formula  symmetry  case  theory  remark  result
[Co(C2H4NO2)3]⁻(aq)  -  octahedral, quartet, ligand bound by 3 amine N and 3 carboxyl O; ligand, in any protonation state: glycinate  ωB97M-V/SMD//B3LYP-D4 with 12 explicit outer waters  -  sum of IAO charges on the outer-shell water molecules -0.50 e
second intermediate along the reaction coordinate for Si–Ge cleavage by NH2O⁻ in water (SiGe modeled as a Si(OH)3-GeH3 cluster)  -  3 further explicit waters, etchant at 1 mol/L, associative path; at this point: with the bond broken and a new group on the center  B3LYP-D4/C-PCM  -  d(Si–Ge) for the bond to the leaving group 4.172 Å
(2×2)-O_fcc/Ir(111) at θ_O = 0.25  -  C atom (bonded to 3 F, and to O of the surface) of intact adsorbed CF3, θ = 0.98 nm⁻²  r²SCAN ΔSCF on r²SCAN+rVV10 geometries  not checked against measurements; a bond of the surface opens  C 1s BE shift from C with 4 bonded H neighbors in CH4 vapor (WF of the adsorbate-free surface added) 6.28 eV; carbon 1s chemical shift (initial-state part, relative to carbon bonded to 4 H in CH4 vapour, after adding the work function of the surface without adsorbates) 8.76 eV; final-state (FS) term of the C 1s CLS (ref. C bound to 4 H in CH4 gas, adsorbate-free surface WF added) -2.48 eV
chlorine atom adsorbed on Al/Co-terminated CoAl (110) with a prior Cl coverage of 7.7 per nm²  -  slab area 0.91 × 10⁻¹⁴ cm² per cell  optB88-vdW//rev-vdW-DF2  the same calculation in rev-vdW-DF2 missed its lab check on clean surfaces  adsorption energy (negative values indicate binding) -3.19 eV; ΔE_ads relative to the clean surface (positive = weaker adsorption) 0.56 eV
amorphous In-Ga-Zn-O (In:Ga:Zn = 2:3:1)  -  O atom (bonded to 1 In and 2 Ga; 2.86 Å from the defect) at interstitial H (charge -1; as a hydroxyl; nearest metals Zn at 2.4 Å, In at 2.5 Å, In at 2.5 Å, Ga at 2.7 Å and Ga at 2.7 Å)  r²SCAN  not checked against measurements; a learned potential made the glass; metals trap two of the electrons, and in HSE06 such forms are almost never as stable as charge +1; without the cell's charged background, about 0.2 eV higher per unit of positive charge; with the core hole its sign may differ  initial-state O 1s core-level shift (CLS) from the mean O binding energy in the defect-free film 0.06 eV; initial-state chemical shift of the O 1s XPS binding energy from the same atom's defect-free value -0.11 eV
non-crystalline In-Ga oxide of metal composition In:Ga = 1:2  -  O vacancy holding one H (charge 0; as H on metal; the missing O was bonded to 1 In and 2 Ga; nearest metals Ga at 1.7 Å, Ga at 1.9 Å, Ga at 3.0 Å, Ga at 3.2 Å and In at 3.3 Å)  HSE06  not checked against measurements; a learned potential made the glass; it may ionize in a larger cell  energy relative to the average of the two neighboring charge states (positive if this form is never stable) 0.72 eV
GaN, layered hexagonal, buckling suppressed by constraint, cation-site dopants Be (12.5%) and Si (12.5%)  -  fully relaxed, single Ga36Be6Si6N48 SQS  r²SCAN+rVV10  the same calculation in HSE06 missed its lab check  calculated electronic band gap (counting any defect levels) 1.92 eV
diffusion of the pair of substitutional P and a vacancy on Al sites along the Σ3 (111)[1-10] symmetric tilt grain boundary in CsCl-type RhAl  -  -  RPBE  not checked against measurements  defect formation energy at the boundary minus that of the same defect in bulk RhAl -1.65 eV
aminated monoclinic HfO2(001), with 3.8 bridging NH2 and 3.8 bridging OH per nm²  -  band of the O-H stretch of hydrogen-bonded OH bonded to two Hf and Mo (one mode per cell) at the reacting site after the step N-H* + MoO2Cl2 → N-MoO2Cl* + HCl, 1.1 nm² cell  r²SCAN+rVV10  the product may have lower forms  mean bond distance of the stretching bonds 0.971 Å; Cartesian harmonic force constant k coupling the two atoms along their bond 44.1 eV/Å²; H···O hydrogen bond distance 2.07 Å
zincblende CdTe  F-43m, no. 216  interstitial platinum atom  DD-RSH-CAM  a lower state may be missing; this method missed its lab check on levels  no-phonon line energy for electron trapping by the defect in charge state +1 1.43 eV; Franck-Condon shift d_FC for capture of an electron by a center of charge +1 0.22 eV; avg. phonon energy (e⁻ capture at q = +1) 16 meV; S (Huang–Rhys, lower bound) for e⁻ capture at q = +1 14.2; classical barrier height E_b for radiationless electron capture at defect charge +1 1.66 eV; photoluminescence peak energy for radiative recombination of a conduction-band electron with the defect in charge state +1 1.21 eV
non-crystalline In-Ga oxide of metal composition In:Ga = 1:1  -  In atom (bonded to 6 O; 2.91 Å from the defect) at interstitial H (charge +1; as a hydroxyl; nearest metals Ga at 2.5 Å, In at 2.6 Å, In at 2.9 Å, Ga at 3.1 Å and Ga at 3.2 Å)  r²SCAN  such values missed their lab check, which had only other elements; a learned potential made the glass  ¹¹⁵In quadrupole coupling C_Q (eQV_zz/h) -250 MHz; asymmetry parameter η of the electric field gradient tensor 0.28
HfZrO4  Pc  W on Hf's site next to a vacancy of O, polar orthorhombic phase, Hf and Zr in alternate (001) planes, charge -1, spin 1/2, on the O site with 1 Hf and 2 Zr at a mean 2.11 Å, about C1 symmetry, nucleus: Hf with 7 O at 2.04 to 2.25 Å, 3.43 Å from the atom with the most spin  HSE06  hardly checked against measurements for such a metal; this charge is never the stable one; the ground state is unsure; the isotropic part lacks core polarization  isotropic hyperfine coupling constant of ¹⁷⁷Hf 17.3 MHz; ¹⁷⁷Hf anisotropic hyperfine parameter b (A∥ = a + 2b) 0.42 MHz
non-crystalline Ga-Zn oxide of metal composition Ga:Zn = 2:1  -  O atom (bonded to 3 Ga; 2.87 Å from the defect) at an O vacancy holding two H (charge 0; as two H on metals; the missing O was bonded to 2 Ga and 1 Zn; nearest metals Ga at 2.0 Å, Zn at 2.0 Å, Ga at 2.3 Å, Ga at 3.2 Å and Ga at 3.2 Å)  r²SCAN  such values missed their lab check; a learned potential made the glass  electric quadrupole coupling constant C_Q of the O-17 nucleus 2.33 MHz; asymmetry parameter η of the electric field gradient tensor 0.68
hydrogen-passivated Ge(100)-2×1 surface with a single H on every dimer atom  -  C atom (in C5H5Mg; bonded to H, 2 C and Mg; one of 5 alike) of the adsorbed product of the step Ge-H* + MgCp2 → Ge-Mg(C5H5)* + CpH, θ = 0.78 nm⁻²  PBEsol ΔSCF on r²SCAN+rVV10 geometries  not checked against measurements; the product may have lower forms  C 1s core-level shift with respect to C bound to H, 2 C and Mg in gas-phase magnesocene -0.55 eV
Si-I  -  substitutional platinum dopant paired with a substitutional bismuth dopant, spin magnetic moments of 1 and 0 μB in charge states 0 and -1, respectively, metastable in charge state -1  DD-r²SCAN  the spin is unsure; such values missed their lab check  photoluminescence linewidth at 0 K for recombination of a conduction-band electron with the defect in charge state 0 0.08 eV; 0 K emission peak width (FWHM) for capture of a VBM hole by the -1 charge state 0.08 eV
Hf–N bond-breaking step in wet etching of surface-oxidized hafnium nitride by aqueous HF with H3O⁺ (HfF3-NH2 cluster)  -  1 M pre-complexed etchant, +3 explicit H2O, new metal-ligand bond forms first  ωB97M-V/SMD//B3LYP-D4  this method missed its lab check; the change with temperature is unreliable; the metal has fewer neighbors than in many solids, so may react far more easily than its film; the metal may hold too few waters; ωB97M-V's barriers on metals are below measured ones  ΔG‡(80 °C, largest rise from reactants or any earlier minimum) 47.2 kJ/mol; per-bond log10 TST rate (rate in s⁻¹) for 1 M preassociated etchant at T = 80 °C 5.9
(110)-oriented CuCl surface  -  reaction Cu* + Cl* + 2 NMe3(g) → Cu vacancy + CuCl(NMe3)2(g) at a top Cu atom (originally bonded to 3 Cl), periodic surface cell, 1.60 nm² in area  ωB97M-V//r²SCAN+rVV10  not checked against measurements; the whole slab distorted, so it may not be the real surface  overall ΔE per removed atom 0.49 eV
3R-MoS2  -  platinum-on-molybdenum substitution  r²SCAN+rVV10 with HSE06 band edges  spin-orbit coupling matters here, and is left out; less sure for a partly filled d or f shell  (+/0) defect level above the top of the valence band 0.17 eV; (+/0) defect level below the bottom of the conduction band 1.26 eV; (0/−) defect level above the top of the valence band 0.67 eV; (0/−) defect level below the bottom of the conduction band 0.76 eV
ZnInGaO4  R3m, no. 160  silver-on-indium substitution, ordered configuration, charge state 0, spin S = 2/2, n_def = 1 × 10²⁰ cm⁻³  PBEsol (partly with r²SCAN force constants) + T-matrix and Boltzmann transport  the same calculation in r2SCAN missed its lab check; leaves out scattering by the defect's spin or reorientation; the change in the bonds probably reaches beyond the atoms calculated; the real, disordered material conducts heat much less well  in-plane (⊥ c) lattice thermal conductivity at 300 K 24.4 W/m·K; lattice thermal conductivity along the c axis at 300 K 16.1 W/m·K
O interstitial defect near the HfO2–GaN(0001) interface  -  5.4 Å into the GaN from interface 2, the N face, (000-1), of GaN against HfO2, bonded to 4 Ga at charge +2, bonded to 2 Ga + 1 N at charge 0  r²SCAN  one site in one model; a metastable level in HSE06; includes a wider rearrangement of the stack; the defect moves or rebonds away from this site; the same calculation in HSE06 missed its lab check  defect transition level (+2/+1) above E_V of GaN 1.00 eV; defect transition level (+1/0) above E_V of GaN 0.81 eV
AlSb  F-43m, no. 216  recoiling Al atom, coordination 4 Sb, 144-atom box, 0 K, recoil angle ≈3° to [100] and 53° to a PKA-to-neighbor bond vector, impact parameter b = 2.0 Å for Sb 4.7 Å ahead  r²SCAN molecular dynamics  not checked against measurements; from the kinematics of one head-on collision with a free atom  lowest Xe ion impact energy that can deliver the threshold recoil for any residual damage 24.2 eV; E_min of electrons to transfer E_d (any surviving defect) 147 keV
elementary step SiH(CH3)3* → Si(CH3)3* + H* on (CH3)3CN-covered Mo(110) with 2.9 preadsorbed (CH3)3CN per nm²  -  slab area 1.75 × 10⁻¹⁴ cm² per cell  optB88-vdW//rev-vdW-DF2  the same calculation in rev-vdW-DF2 missed its lab check on clean surfaces' barriers; the clean surface's value is doubtful; the saddle is mainly another motion than the bond's breaking; the clean surface's cell may differ in width  ΔE_a,app (covered − clean), with gas-phase reference states 0.37 eV
non-crystalline Ga-Zn oxide of metal composition Ga:Zn = 1:2  -  O atom (bonded to 3 Ga; 3.29 Å from the defect) at interstitial H (charge +1; as a hydroxyl; nearest metals Zn at 2.4 Å, Zn at 2.4 Å, Zn at 2.4 Å, Ga at 2.6 Å and Zn at 2.8 Å)  LAK on r²SCAN geometries  such values missed their lab check; a learned potential made the glass; includes a lasting rearrangement of the glass  electric quadrupole coupling constant C_Q of the O-17 nucleus 5.58 MHz
intermediate of the gas-phase abstraction IrF6 + GeH3 → IrF5 + GeH3F  -  triplet, with both the old and the new bonds, off the path  ωB97X-D3(BJ)  -  interatomic distance R(Ir-F) for the bond cleaved during the reaction 2.06 Å; MBO of the Ir–F bond that breaks in the reaction 0.35; Ge-F bond distance (bond that forms during the reaction) 1.86 Å; Mayer bond order of the Ge–F bond formed in the reaction 0.59
monoclinic ZrO2  -  silicon-on-zirconium substitution paired with a chlorine-on-oxygen substitution, charge 0, spin 1/2, on the O site with 3 Zr at a mean 2.09 Å, about C1 symmetry, nucleus: Cl with 1 Si at 2.35 Å, 2 Zr at 2.54 Å and 1 O at 2.70 Å, part of the defect, 2.54 Å from the atom with the most spin  r²SCAN on HSE06 geometries  this charge is never the stable one; the isotropic part lacks core polarization; in a test radical the isotropic part was over 25% off the all-electron value  ³⁵Cl isotropic hyperfine coupling constant 0.89 MHz; b(³⁵Cl) (with A∥ = a + 2b) 0.58 MHz
reaction Ru(CH2CHCH2)2(cod)* + H* → Ru(CH2CHCH2)(cod)* + CH3CHCH2* on Ru(0001) precovered with 10.1 H per nm²  -  1.59 nm² cell, cod: 1,5-cyclooctadiene  harmonic transition-state theory on rev-vdW-DF2  this method missed its lab check on clean surfaces' barriers; the search may have missed a lower arrangement of the layer; only an estimate, as no saddle converged; may be too fast, as any rise to the separated fragments isn't counted  log10 of the forward rate constant in site⁻¹ s⁻¹ at 200 °C and unit coverages 1.4; log10 of the forward rate constant in site⁻¹ s⁻¹ at 300 °C and unit coverages 3.6; log10 of the forward rate constant in site⁻¹ s⁻¹ at 400 °C and unit coverages 5.1
NbSi2  P6_222, no. 180  osmium-on-silicon substitution  PBEsol on r²SCAN geometries  not checked against measurements  heat of solution of osmium (references: bulk Os and bulk Si) 2.48 eV
surface reaction Rh(hfac)(CO)2* -> Rh(CF3C(O)CC(CF3)O)(CO)2* + H* over the (211) facet of Rh precovered with 11.2 B per nm²  -  1.78 nm² cell, hfac: hexafluoroacetylacetonate  RPBE//rev-vdW-DF2  the surface itself rearranges; it binds differently on the clean surface  ΔE_a,app (covered − clean), with gas-phase reference states 0.73 eV
aqueous HF2⁻ attack on the Si-H bond of Si(SiH3)F2-H, a cluster model of silicon, in the presence of NH4⁺  -  associative reaction path, 1 M etchant as a preformed complex, 3 added explicit waters  ωB97M-V/SMD//B3LYP-D4  this method missed its lab check  gas-phase electronic component of the free-energy barrier at 25 °C 114.5 kJ/mol; solvation part of ΔG_act (continuum model, T = 25 °C) -78.7 kJ/mol; ZPE part of the Gibbs barrier (25 °C) -3.6 kJ/mol; thermal contribution to the activation enthalpy (excluding zero-point energy) at 25 °C -3.6 kJ/mol; entropy term (-TΔS) of the free energy barrier at 25 °C 8.9 kJ/mol
pristine tantalum (110) substrate  -  surface Ta atom (bonded to 10 Ta, and to O of the adsorbate; 0.1 Å above the adsorbate-free surface's top heavy atom; one of 7 alike) beside reacted RuO4 (split into ORu (on Ta) and 3 × O (on Ta)), θ = 0.81 nm⁻²  r²SCAN on r²SCAN+rVV10 geometries  other products may be lower  Bader atomic charge q(Ta) in the electronic ground state 0.32 e; Ta Bader charge (core-hole state, incl. hole charge) -0.35 e; CLS_max − CLS_min for Ta 4f7/2 over like atoms (initial state) 0.13 eV
β-Ga2O3  C2/m, no. 12  nitrogen-on-oxygen substitution paired with a lithium-on-gallium substitution, defect charge +1, O site with CN = 3 and Ga site with CN = 4, C1 point symmetry  HSE06 at r²SCAN's lattice  -  N–O bond length at the defect 1.260 Å; mean Li–O distance (defect Li to 2 O neighbours) 1.784 Å
diamond (C)  -  selenium–vacancy pair, in the lowest-energy configuration along its migration path  DD-r²SCAN  depends on the cell's size; a rival form or path lies close; the same calculation in r2SCAN missed its lab check  lowest eigenvalue of the elastic dipole tensor in charge state 0 (positive for lattice expansion) -20.8 eV; median of the three elastic dipole tensor eigenvalues for the defect with charge 0 (positive when the crystal tends to expand) 31.7 eV; largest principal value of the elastic dipole tensor in charge state 0 (positive for lattice expansion) 31.7 eV